We ran DFT (r2SCAN) on an In atom (bonded to 5 O; 2.60 Å from the defect) at interstitial H (charge +1; as a hydroxyl; nearest metals In at 2.6 Å, In at 2.6 Å, Zn at 3.7 Å, Zn at 3.7 Å and Zn at 3.8 Å) in low-density amorphous InGaZnO4 (4.75 g/cm³) (remark: such values missed their lab check, which had only other elements; a learned potential made the glass; the sign means little, as η is near 1) and found that its nuclear quadrupole interaction constant C_Q(¹¹⁵In) is -184 MHz and its quadrupolar asymmetry parameter η_Q is 0.90.